DFT results

| formula | space group | case | method | remark | surface energy γ [J m⁻²] | measured |
|---|---|---|---|---|---|---|
| AlAg3(100) | #12 | film 10.0 angstroms in thickness | r2SCAN | - | 1.1 | - |
| GaCoRuGe(110) | #216 | film 10.4 angstroms in thickness | SevenNet-0 (machine-learned potential) | - | 1.0 | - |
| CsO4Br(001) | #141 | film 14.8 angstroms in thickness | r2SCAN | - | 0.1 | - |
| Ti5WGe2Si2 | Cmmm | (100) surface, 5.3 Å film | r2SCAN+SOC | - | 1.9 | - |
| Y4C2Te(11-20) | #166 | film 9.2 angstroms in thickness | HSE06 | doubtful: it includes the strain energy of another functional's geometry | 1.1 | - |
| La2PtSe | P63/mmc | (11-20) surface, 4.1 Å film | r2SCAN | - | 0.9 | - |
| Au2La3Si4(010) | #12 | film 4.2 angstroms in thickness | optB88-vdW | doubtful: it includes the strain energy of another functional's geometry | 1.3 | - |
| CrV8(101) | #139 | film 8.4 angstroms in thickness | LDA | doubtful: it includes the strain energy of another functional's geometry | 3.1 | - |
| SnSeTe(110) | #12 | film 3.8 angstroms in thickness | TM | doubtful: it includes the strain energy of another functional's geometry | 0.1 | - |
| MnCoCaGe2(100) | #119 | film 7.9 angstroms in thickness | GAM | doubtful: it includes the strain energy of another functional's geometry | 1.0 | - |
| Ga2SbS4(100) | #87 | film 14.4 angstroms in thickness | SCAN | doubtful: it includes the strain energy of another functional's geometry | 0.2 | - |
| Ga2IrRuSr(100) | #119 | film 10.6 angstroms in thickness | HSE06 | doubtful: it includes the strain energy of another functional's geometry | 1.5 | - |
| Al4P3As | P3m1 | (11-20) surface, 9.7 Å film | LDA | doubtful: it includes the strain energy of another functional's geometry | 0.9 | - |
| InCu2Lu2(100) | #127 | film 7.2 angstroms in thickness | PET-OMat-S (machine-learned potential) | - | 1.2 | - |
| Ir3MoTi4(100) | #139 | film 4.4 angstroms in thickness | PET-OMAD-S (machine-learned potential) | - | 2.3 | - |
| SnTi2N(11-20) | #160 | film 4.6 angstroms in thickness | HSE12s | doubtful: it includes the strain energy of another functional's geometry | 1.6 | - |
| BaFe2H6 | P6/mmm | (10-11) surface, 6.2 Å film | HSE06 | doubtful: it includes the strain energy of another functional's geometry | 0.5 | - |
| La2RuPd | Fm-3m | (110) surface, 10.1 Å film | mBEEF | doubtful: it includes the strain energy of another functional's geometry | 0.6 | - |
| ordered Ta0.5Nb1.5CN(11-20) | #187 | film 6.0 angstroms in thickness | PBEsol | - | 3.3 | - |
| CsK2AsO4 | I-42m | (100) surface, 9.6 Å film | HSE06 | - | 0.3 | - |
| ordered In0.5Al0.5As0.25Sb0.75(010) | #1 | film 11.0 angstroms in thickness | optPBE-vdW | doubtful: it includes the strain energy of another functional's geometry | 0.5 | - |
| Au(0001) | #166 | film 7.1 angstroms in thickness | optPBE-vdW | - | 0.8 | Au (fcc, Fm-3m): mean surface energy = 1.4 J/m² |
| Ni2PtMo(100) | #119 | film 7.3 angstroms in thickness | r2SCAN | - | 2.7 | - |
| ZnO(110) | #108 | film 13.5 angstroms in thickness | r2SCAN | - | 1.1 | - |
| monoclinic HfO2(100) | #14 | film 15.1 angstroms in thickness | PET-OMAD-S (machine-learned potential) | - | 1.8 | - |
| ZrHf2Sc3N6(010) | #12 | film 9.5 angstroms in thickness | HSEsol | doubtful: it includes the strain energy of another functional's geometry | 3.4 | - |
| GdKS2(11-20) | #166 | film 8.1 angstroms in thickness | HISS | doubtful: it includes the strain energy of another functional's geometry | 0.7 | - |
| IrSrSi(001) | #198 | film 6.4 angstroms in thickness | r2SCAN+D3(BJ) | - | 1.4 | - |
| Mo4W5(100) | #12 | film 14.1 angstroms in thickness | PBEsol | - | 4.1 | - |
| ordered Cd0.2Zn0.8S0.4Se0.6(11-20) | #160 | film 4.0 angstroms in thickness | r2SCAN+SOC | doubtful: it includes the strain energy of another functional's geometry | 0.3 | - |
| Ni2B(001) | #62 | film 6.2 angstroms in thickness | HSE06 | doubtful: it includes the strain energy of another functional's geometry | 2.1 | - |
| Sc5Ru4Ga | P4/mmm | (101) surface, 9.4 Å film | HISS | doubtful: it includes the strain energy of another functional's geometry | 2.2 | - |